K$_3$NaSe$_4$O$_{10}$ (space group Pm) by SG4 => average ε$_∞$ 2.989, long-wavelength index of refraction (isotropic average) 1.729
NaAuAl2Se4 (space group I-4) by r2SCAN => average ε$_∞$ 5.982, long-wavelength index of refraction (isotropic average) 2.446
cubic cadmium(II) sulfide (space group F$\bar{4}$3m), +1.6% uniaxial strain parallel to [111] by r2SCAN+D4 => average ε$_∞$ 5.508, long-wavelength index of refraction (isotropic average) 2.347 [lab value: unstrained CdS (hawleyite, F-43m): refractive index = 2.5 (at 589 nm); unstrained CdS (zincblende, F-43m): electronic permittivity = 5.27]
AgAu$_2$PS$_4$ (space group I$\bar{4}$2m) by r2SCAN (remark: doubtful) => average ε$_∞$ 9.711, long-wavelength index of refraction (isotropic average) 3.116